Pnma Co2Si(001) on R-3c Fe2O3(01-12)
functional: r²SCAN+rVV10
minimum distance across the interface d_min: 1.69 Å

hexagonal Co(0001)/orthorhombic ScAlO₃(110) interface, coincidence cell 2
functional: r²SCAN+rVV10
minimum distance across the interface d_min: 1.98 Å
interface dipole: 0.798 eV

TaN(101̄1) [P6̄m2]/cubic LaN(100) interface
functional: r²SCAN+rVV10
minimum distance across the interface d_min: 2.00 Å
interface dipole: 2.12 eV

P63/mmc Ti2AlC(0001) on Pmn21 Cu2HgSiS4(010)
functional: r²SCAN+rVV10
minimum distance across the interface d_min: 2.33 Å
interface dipole: -0.0735 eV

Fm-3m NbN(100) on 6H SiC(10-10)
functional: r²SCAN+rVV10
minimum distance across the interface d_min: 1.77 Å
interface dipole: -1.68 eV

β′-NbRu(111)/columbite MgNb₂O₆(100) interface
functional: r²SCAN+rVV10
minimum distance across the interface d_min: 2.09 Å
interface dipole: 1.41 eV

hexagonal Tb(0001)/hexagonal AlN(0001)B interface, coincidence cell 2
functional: r²SCAN+rVV10
minimum distance across the interface d_min: 2.30 Å

orthorhombic Ru₅Si₃(010)/cubic RbF(100) interface
functional: r²SCAN+rVV10
minimum distance across the interface d_min: 1.85 Å
interface dipole: 2.78 eV

cubic CoSi₂(111)/orthorhombic SnS(100) interface
functional: r²SCAN+rVV10
minimum distance across the interface d_min: 2.76 Å
interface dipole: 0.775 eV

fcc Pd(111)/monoclinic ScNbO₄(110) interface
functional: r²SCAN+rVV10
minimum distance across the interface d_min: 2.05 Å
interface dipole: 0.548 eV

Fm-3m PrH2(111) on I41/amd TiO2(101)
functional: r²SCAN+rVV10
minimum distance across the interface d_min: 2.05 Å
interface dipole: -2.03 eV

hexagonal Nb₂AlC(0001)/orthorhombic SiSe₂(110) interface, coincidence cell 4
functional: r²SCAN+rVV10
minimum distance across the interface d_min: 2.53 Å
interface dipole: 0.115 eV

δ-NbN(100)/tetragonal Ba₂HfS₄(001) interface
functional: r²SCAN+rVV10
minimum distance across the interface d_min: 2.78 Å
interface dipole: -0.0933 eV

tetragonal W₅Si₃(110)/rhombohedral Al₂O₃(011̄2) interface, coincidence cell 2
functional: r²SCAN+rVV10
minimum distance across the interface d_min: 1.85 Å
interface dipole: 0.834 eV

rhombohedral Bi(0001)/trigonal SrMg₂As₂(0001) interface, coincidence cell 2
functional: r²SCAN+rVV10
minimum distance across the interface d_min: 3.08 Å
interface dipole: 0.377 eV

trigonal Ti₆O(0001)/rhombohedral FeBO₃(0001) interface
functional: r²SCAN+rVV10
minimum distance across the interface d_min: 2.04 Å